- non-crystalline In–Ga–Zn oxide with [In]:[Ga]:[Zn] = 1:1:4, Zn atom (bonded to 4 O; 2.43 Å from the defect) at interstitial H (charge -1; as H on metal; nearest metals Zn at 1.7 Å, Zn at 1.8 Å, Zn at 2.4 Å, Zn at 2.6 Å and Zn at 2.6 Å): HSE06 on r2SCAN geometries (remark: such values missed their lab check; a learned potential made the glass; usually not the lowest form at this charge; the sign means little, as η is near 1) ⁶⁷Zn quadrupolar coupling constant C_Q 15.9 MHz
- amorphous phase of InGaZnO$_{4}$ (3 K/ps quench), Zn atom (bonded to 4 O at 1.95 to 2.02 Å), quenched, defect-free, sample ID 7: r2SCAN with semicore states (remark: such values missed their lab check; a learned potential made the glass) ⁶⁷Zn quadrupolar coupling constant C_Q 9.8 MHz
- amorphous GaZnO_x (Ga/Zn = 1/5), Zn atom (bonded to 5 O at 1.93 to 2.34 Å), quenched, defect-free, sample ID 2: HSE06 on r2SCAN geometries (remark: such values missed their lab check; a learned potential made the glass) ⁶⁷Zn quadrupolar coupling constant C_Q -31.9 MHz
- non-crystalline In–Ga–Zn oxide with [In]:[Ga]:[Zn] = 1:3:6, Zn atom (bonded to 5 O; 2.93 Å from the defect) at interstitial H (charge -1; as a hydroxyl; nearest metals Zn at 2.3 Å, Zn at 2.4 Å, Ga at 2.4 Å, Zn at 2.7 Å and Zn at 2.9 Å): DFT (r2SCAN) (remark: such values missed their lab check; a learned potential made the glass; metals trap two of the electrons, and in HSE06 such forms are almost never as stable as charge +1) ⁶⁷Zn quadrupolar coupling constant C_Q 22.0 MHz, electric-field-gradient (EFG) asymmetry η 0.23
- amorphous InZnO_x (In/Zn = 1/3), Zn atom (bonded to 4 O; 2.08 Å from the defect) at an O vacancy holding one H (charge -1; as H on metal; the missing O was bonded to 1 In and 3 Zn; nearest metals Zn at 1.5 Å, Zn at 2.0 Å, Zn at 2.1 Å, In at 2.1 Å and In at 3.5 Å): DFT (r2SCAN) (remark: such values missed their lab check; a learned potential made the glass; it may ionize in a larger cell; metals trap two of the electrons, and in HSE06 such forms are almost never as stable as charge +1; the sign means little, as η is near 1) ⁶⁷Zn quadrupolar coupling constant C_Q -29.6 MHz, electric-field-gradient (EFG) asymmetry η 0.91
- amorphous In-Ga-Zn oxide (In:Ga:Zn = 1:1:2), Zn atom (bonded to 4 O; to 5 O without the defect; 3.11 Å from the defect) at an O vacancy holding two H (charge 0; as two H on metals; the missing O was bonded to 2 In and 2 Zn; nearest metals Zn at 1.8 Å, In at 2.2 Å, In at 2.4 Å, Zn at 3.0 Å and Ga at 3.4 Å): HSE06 on r2SCAN geometries (remark: such values missed their lab check; a learned potential made the glass) ⁶⁷Zn quadrupolar coupling constant C_Q -27.2 MHz
- amorphous InZnO_x (In/Zn = 1/5), Zn atom (bonded to 4 O; 3.61 Å from the defect) at an O vacancy (charge +2; the missing O was bonded to 2 In and 2 Zn; nearest metals In at 1.8 Å, Zn at 2.2 Å, Zn at 2.5 Å, In at 2.9 Å and Zn at 3.2 Å): HSE06 on r2SCAN geometries (remark: such values missed their lab check; a learned potential made the glass) ⁶⁷Zn quadrupolar coupling constant C_Q -12.9 MHz
- non-crystalline In–Ga–Zn oxide with [In]:[Ga]:[Zn] = 2:1:1, Zn atom (bonded to 4 O; 3.84 Å from the defect) at an O vacancy (charge 0; the missing O was bonded to 2 In and 2 Zn; nearest metals In at 1.3 Å, In at 1.8 Å, Zn at 2.3 Å, Zn at 2.7 Å and Ga at 3.5 Å): DFT (r2SCAN) (remark: such values missed their lab check; a learned potential made the glass; includes a lasting rearrangement of the glass; the sign means little, as η is near 1) ⁶⁷Zn quadrupolar coupling constant C_Q -16.4 MHz, electric-field-gradient (EFG) asymmetry η 0.99
- amorphous In-Zn oxide (In:Zn = 1:1), Zn atom (bonded to 4 O; 3.92 Å from the defect) at an O vacancy holding one H (charge +1; as H on metal; the missing O was bonded to 2 In and 1 Zn; nearest metals In at 2.0 Å, Zn at 2.1 Å, In at 2.2 Å, In at 3.1 Å and Zn at 3.7 Å): DFT (r2SCAN) (remark: such values missed their lab check; a learned potential made the glass) ⁶⁷Zn quadrupolar coupling constant C_Q 28.1 MHz, electric-field-gradient (EFG) asymmetry η 0.69
- non-crystalline In–Ga–Zn oxide with [In]:[Ga]:[Zn] = 2:1:3, Zn atom (bonded to 4 O; to 5 O without the defect; 3.01 Å from the defect) at interstitial H (charge -1; as a hydroxyl; nearest metals Zn at 2.5 Å, Zn at 2.6 Å, In at 2.7 Å, In at 2.9 Å and Zn at 2.9 Å): HSE06 on r2SCAN geometries (remark: such values missed their lab check; a learned potential made the glass; it may ionize in a larger cell; metals trap two of the electrons, and in HSE06 such forms are almost never as stable as charge +1) ⁶⁷Zn quadrupolar coupling constant C_Q -25.8 MHz
- non-crystalline In–Ga–Zn oxide with [In]:[Ga]:[Zn] = 5:1:6, Zn atom (bonded to 4 O; to 5 O without the defect; 3.80 Å from the defect) at an O vacancy holding one H (charge +1; as H on metal; the missing O was bonded to 1 In, 1 Ga and 1 Zn; nearest metals Zn at 1.8 Å, Ga at 2.0 Å, In at 2.7 Å, Zn at 3.3 Å and Zn at 3.4 Å): HSE06 on r2SCAN geometries (remark: such values missed their lab check; a learned potential made the glass) ⁶⁷Zn quadrupolar coupling constant C_Q 18.1 MHz